Computed values

crystal & symmetry & functional & result \\
\hline
B$_4$O$_8$Th & C2/c & r2SCAN & one-dimensional r.m.s. amplitude of vibration of thorium atoms at 0 K 0.027 angstrom; one-dimensional r.m.s. amplitude of vibration of boron atoms at 0 K 0.048 angstrom; one-dimensional r.m.s. amplitude of vibration of oxygen atoms at 0 K 0.049 angstrom \\
Cu$_4$La$_4$O$_4$SSe$_3$ & P4mm & r2SCAN & one-dimensional r.m.s. amplitude of vibration of lanthanum atoms at 0 K 0.033 angstrom; one-dimensional r.m.s. amplitude of vibration of copper atoms at 0 K 0.058 angstrom; one-dimensional r.m.s. amplitude of vibration of oxygen atoms at 0 K 0.056 angstrom; one-dimensional r.m.s. amplitude of vibration of selenium atoms at 0 K 0.043 angstrom; one-dimensional r.m.s. amplitude of vibration of sulfur atoms at 0 K 0.053 angstrom \\
chalcopyrite ZnSnAs2 & I-42d & r2SCAN+rVV10 & one-dimensional r.m.s. amplitude of vibration of zinc atoms at 0 K 0.048 angstrom; one-dimensional r.m.s. amplitude of vibration of tin atoms at 0 K 0.038 angstrom; one-dimensional r.m.s. amplitude of vibration of arsenic atoms at 0 K 0.042 angstrom \\
Mg5MnSe6 & C2/m & r2SCAN & one-dimensional r.m.s. amplitude of vibration of magnesium atoms at 0 K 0.062 angstrom; one-dimensional r.m.s. amplitude of vibration of manganese atoms at 0 K 0.052 angstrom; one-dimensional r.m.s. amplitude of vibration of selenium atoms at 0 K 0.043 angstrom \\
Ba$_2$Cr$_7$Ga$_2$O$_{22}$Sn$_2$Zn$_2$ & P-3m1 & r2SCAN+U & one-dimensional r.m.s. amplitude of vibration of barium atoms at 0 K 0.038 angstrom; one-dimensional r.m.s. amplitude of vibration of zinc atoms at 0 K 0.039 angstrom; one-dimensional r.m.s. amplitude of vibration of gallium atoms at 0 K 0.035 angstrom; one-dimensional r.m.s. amplitude of vibration of chromium atoms at 0 K 0.035 angstrom; one-dimensional r.m.s. amplitude of vibration of tin atoms at 0 K 0.029 angstrom; one-dimensional r.m.s. amplitude of vibration of oxygen atoms at 0 K 0.053 angstrom \\
lead difluoride & Fm-3m & r2SCAN & one-dimensional r.m.s. amplitude of vibration of lead atoms at 0 K 0.036 angstrom; one-dimensional r.m.s. amplitude of vibration of fluorine atoms at 0 K 0.074 angstrom \\
BaCdO$_2$ & Pnma & r2SCAN & one-dimensional r.m.s. amplitude of vibration of barium atoms at 0 K 0.036 angstrom; one-dimensional r.m.s. amplitude of vibration of cadmium atoms at 0 K 0.038 angstrom; one-dimensional r.m.s. amplitude of vibration of oxygen atoms at 0 K 0.063 angstrom \\
M'-type ytterbium orthotantalate & - & r2SCAN & one-dimensional r.m.s. amplitude of vibration of ytterbium atoms at 0 K 0.029 angstrom; one-dimensional r.m.s. amplitude of vibration of tantalum atoms at 0 K 0.027 angstrom; one-dimensional r.m.s. amplitude of vibration of oxygen atoms at 0 K 0.054 angstrom \\
C$_5$N$_3$Zr$_8$ & R-3m & r2SCAN & one-dimensional r.m.s. amplitude of vibration of zirconium atoms at 0 K 0.031 angstrom; one-dimensional r.m.s. amplitude of vibration of carbon atoms at 0 K 0.052 angstrom; one-dimensional r.m.s. amplitude of vibration of nitrogen atoms at 0 K 0.053 angstrom \\
LaLiS$_2$ & P2$_1$/c & r2SCAN & one-dimensional r.m.s. amplitude of vibration of lithium atoms at 0 K 0.097 angstrom; one-dimensional r.m.s. amplitude of vibration of lanthanum atoms at 0 K 0.036 angstrom; one-dimensional r.m.s. amplitude of vibration of sulfur atoms at 0 K 0.054 angstrom \\
BaNp(PO4)2 & C2/c & r2SCAN & one-dimensional r.m.s. amplitude of vibration of barium atoms at 0 K 0.042 angstrom; one-dimensional r.m.s. amplitude of vibration of neptunium atoms at 0 K 0.029 angstrom; one-dimensional r.m.s. amplitude of vibration of phosphorus atoms at 0 K 0.040 angstrom; one-dimensional r.m.s. amplitude of vibration of oxygen atoms at 0 K 0.058 angstrom \\
Ca$_3$SSe$_2$ & Immm & r2SCAN+rVV10 & one-dimensional r.m.s. amplitude of vibration of calcium atoms at 0 K 0.051 angstrom; one-dimensional r.m.s. amplitude of vibration of selenium atoms at 0 K 0.042 angstrom; one-dimensional r.m.s. amplitude of vibration of sulfur atoms at 0 K 0.053 angstrom \\
hexagonal F$_3$NiTl & - & r2SCAN+U & one-dimensional r.m.s. amplitude of vibration of thallium atoms at 0 K 0.041 angstrom; one-dimensional r.m.s. amplitude of vibration of nickel atoms at 0 K 0.040 angstrom; one-dimensional r.m.s. amplitude of vibration of fluorine atoms at 0 K 0.066 angstrom \\
lutetium scandium oxide & P6$_3$cm & r2SCAN & one-dimensional r.m.s. amplitude of vibration of lutetium atoms at 0 K 0.030 angstrom; one-dimensional r.m.s. amplitude of vibration of scandium atoms at 0 K 0.039 angstrom; one-dimensional r.m.s. amplitude of vibration of oxygen atoms at 0 K 0.054 angstrom \\
inverse perovskite InNSm$_3$ & - & r2SCAN & one-dimensional r.m.s. amplitude of vibration of samarium atoms at 0 K 0.035 angstrom; one-dimensional r.m.s. amplitude of vibration of indium atoms at 0 K 0.040 angstrom; one-dimensional r.m.s. amplitude of vibration of nitrogen atoms at 0 K 0.058 angstrom \\
AgScTe2 & P-3m1 & r2SCAN+rVV10 & one-dimensional r.m.s. amplitude of vibration of silver atoms at 0 K 0.054 angstrom; one-dimensional r.m.s. amplitude of vibration of scandium atoms at 0 K 0.051 angstrom; one-dimensional r.m.s. amplitude of vibration of tellurium atoms at 0 K 0.039 angstrom \\